Simulation summary

A neutral Ar interstitial in RaMnTeO6 (P312) (27-atom cell) was studied in DD-RSH-CAM, where its theoretical width of the largest electronic gap close to EF equals 4.678 eV, its theoretical energy separation between the highest filled and lowest empty states equals 4.678 eV, its total spin magnetic moment of the cell equals 9 μB and its highest spin moment of any atom equals 3.020 μB.

An iodine atom occupying a selenium lattice site in Ba2O2SeTeZn2 (No. 156) (substituted fraction x = 1/4) was studied in HSE06, where its theoretical energy separation between the highest filled and lowest empty states equals 0.000 eV.